DFT results

Compound & Space group & Case & Method & Remark & Result \\
\hline
normal Si-O bond near the interface of a-HfO₂ on a-SiO₂ & - & 1.3 Å into the amorphous SiO2 from interface 1, total charge 0, reaction: Si-O + H2O → Si-OH + H-O & r²SCAN & one path at one site in one model; not checked against measurements & E_TS − E_IS 3.55 eV; backward barrier 0.98 eV; ΔE = E_final − E_initial 2.57 eV \\
a single Cu adatom at a B step (with a triangular microfacet), with Al in every second site of its edge, of Cu(111) & - & - & transition-state theory on RPBE with r2SCAN+rVV10's prefactor & the same calculation in r2SCAN+rVV10 missed its lab check on barriers; the added element's arrangement is assumed; the prefactor is assumed, and may be tenfold off; only a scale, as the barrier is under 3 kT & step-edge exchange rate per path for adatom descent at 400 °C 1.7e+11 s⁻¹ \\
[In(C₂H₄NO₂)₂(H₂O)₂]+ in water & - & octahedral, singlet, ligand bound by 2 amine N and 2 carboxyl O; ligand, in any protonation state: glycinate & B3LYP-D4/C-PCM with 12 explicit outer waters & - & avg. d(In–O_carboxyl) 2.210 Å; avg. d(In–N_amine) 2.234 Å; ⟨r(In–OH2)⟩ 2.236 Å; number of hydrogen bonds donated to outer-sphere water molecules 7; number of HOH···solute hydrogen bonds from the outer waters 6 \\
reaction of NH₂O⁻(aq) with the low-k SiOCH model cluster Si(OH)₃-CH₃ that cleaves the Si–C bond & - & extra explicit waters: 3, etchant: 1 M, mechanism: associative & ωB97M-V/SMD//B3LYP-D4 & this method missed its lab check; the change with temperature is unreliable; B3LYP-D4 and ωB97M-V disagree, so the saddle may be misplaced & effective activation Gibbs energy at 80 °C (maximum rise above the lowest preceding minimum, reactants included) 135.4 kJ/mol; lg(k/s⁻¹) per bond from Eyring theory at 80 °C and c(etchant) = 1 mol/L -7.2 \\
gas-phase dissociative electron attachment e⁻ + MoCpCl(CO)2 → MoCpCl(CO)⁻ + CO & - & - & PBE0-D3(BJ)//ωB97X-D3(BJ) & not checked against measurements; a ground state's spin is unsure & E_th (thermochemical, 0 K) 0.14 eV \\
Ir(CO)₂* → Ir(CO)* + CO* on Al/Ir-terminated IrAl(110) & - & - & rev-vdW-DF2 & this method puts whole depositions too far uphill & reaction energy at infinite separation of the adsorbed species 0.03 eV \\
surface reaction NH₃_ads → NH₂_ads + H_ads on Mo(110) with 7.1 × 10¹⁴ cm⁻² of preadsorbed CO & - & lateral cell area: 1.12 nm² & harmonic transition-state theory on r2SCAN+rVV10//rev-vdW-DF2 & the same calculation in rev-vdW-DF2 missed its lab check on clean surfaces' barriers; the layer rearranges into a higher form than its reference, and a lower one may exist; any barrier to entering the layer is left out & log10 of the reactive uptake coefficient at 300 °C, excluding site blocking by the layer 0.0 \\
Al surface vacancy at the fcc Al (210) surface & - & extended 180-site supercell, bulk-truncated surface & r²SCAN & this method missed its lab check on pure metals' adatoms; this ideal face wouldn't be stable in equilibrium & migration barrier parallel to [001] 0.62 eV; migration barrier across [001] 0.62 eV \\
gaseous SeOCl2 & - & name: dichlorooxoselenium & ωB97X-D3(BJ) & - & mode 1 harmonic frequency (6 modes sorted low to high) 161 cm^-1; mode 2 harmonic frequency (6 modes sorted low to high) 248 cm^-1; mode 3 harmonic frequency (6 modes sorted low to high) 285 cm^-1; mode 4 harmonic frequency (6 modes sorted low to high) 387 cm^-1; mode 5 harmonic frequency (6 modes sorted low to high) 416 cm^-1; mode 6 harmonic frequency (6 modes sorted low to high) 1058 cm^-1 \\
Pd₄La₃Si₄ & Immm & crystal structure from r²SCAN, cell edges a, b, c in order of increasing length & PBEsol + Boltzmann transport with a constant relaxation time & the same calculation in r2SCAN missed its lab check on Hall coefficients for a constant mean free path; so anisotropic that a polycrystal's value can lie far from the mean & weak-field ordinary Hall coefficient at 295 K with the magnetic field along the a axis 2.61 ×10⁻¹⁰ m³/C; weak-field ordinary Hall coefficient at 295 K with the magnetic field along the b axis 1.58 ×10⁻¹⁰ m³/C; ordinary Hall resistivity per unit field ρ_H/B at 295 K for weak B along c (negative for electron-like conduction) -2.41 ×10⁻¹⁰ m³/C; ordinary R_H at 295 K (low-field limit, directional average, negative if electron-like) 0.591 ×10⁻¹⁰ m³/C \\
gas-phase reaction Zn(OiPr)2 + H2S → Zn(OiPr)(SH) + iPrOH & - & - & transition-state theory on CCSD(T)//PBE0-D3(BJ) & not checked against measurements; the reactants first form a complex; the barrier from the reactants' complex may be much higher & common logarithm of the pseudo-unimolecular rate constant in s⁻¹ at 200 °C with the co-reactant at 100 Pa 3.4; common logarithm of the pseudo-unimolecular rate constant in s⁻¹ at 300 °C with the co-reactant at 100 Pa 3.2; common logarithm of the pseudo-unimolecular rate constant in s⁻¹ at 400 °C with the co-reactant at 100 Pa 3.0 \\
NaCl-type MgO with 2 Be substituted for Mg per 16 formula units & - & disorder represented by one quasirandom cell (P1), (001) film with both in-plane strains at +1% & PBEsol & not checked against measurements & elastic strain energy relative to the stress-free state 2.8 meV per formula unit; in-plane stress (σ_xx + σ_yy)/2 (tensile positive) 2.4 GPa \\
SiH₃* on Si-terminated IrSi(011) (axis setting b < a < c) & - & lateral cell area: 1.57 nm² & rev-vdW-DF2 & at best metastable in rev-vdW-DF2 & eΦ at an adsorbate coverage of 0.6 per nm² 4.83 eV; mean atoms-in-molecules (Bader) net charge per adsorbate at 0.6 per square nanometre 0.49 e; eΦ at an adsorbate coverage of 5.7 per nm² 4.38 eV; mean atoms-in-molecules (Bader) net charge per adsorbate at 5.7 per square nanometre 0.23 e; eΦ at an adsorbate coverage of 6.4 per nm² 4.53 eV; mean atoms-in-molecules (Bader) net charge per adsorbate at 6.4 per square nanometre 0.20 e \\
a Si dangling bond (backed by one Ge, one O and one Si) near the interface of HfO2/SiO2 on Si0.75Ge0.25(001) strained to Si & - & 0.6 Å into the Si0.75Ge0.25 from interface 1, the upper (001) face of Si0.75Ge0.25 against SiO2, total charge 0, reaction: Si-H + NH3 → Si-NH2 + H2 & HSE06 & one path at one site in one model; an end point may not be fully relaxed; the path dips below its end; the products have a lower arrangement; not checked against measurements & energy of the final state with respect to the neutral passivated site alone and a free NH₃ molecule 1.03 eV \\
the reaction cyclo[CH2CH2CH2CH2CH2CH]* → cyclo[CH2CH2CH2CH2CHCH]* + H* on Si-terminated tetragonal MoSi2(112) & - & - & r2SCAN+rVV10//rev-vdW-DF2 & the same calculation in rev-vdW-DF2 missed its lab check & E_a from the adsorbed reactant 1.88 eV \\
gaseous RuF(NH2) & - & name: amidofluororuthenium & B2GP-PLYP-D3(BJ)//ωB97X-D3(BJ) & not checked against measurements & vertical IP 8.99 eV; vertical electron affinity (VEA) 1.52 eV; EA (adiabatic) 1.61 eV; vertical detachment energy of the anion 1.74 eV \\